DFT results

vdW-DF2 run on V₂BiLuO₈ in I4̄m2 (remark: doubtful: it includes the strain energy of another functional's geometry) finished: mixing energy relative to BiVO₄ and LuVO₄ in the I41/amd structure = 10.79 meV atom⁻¹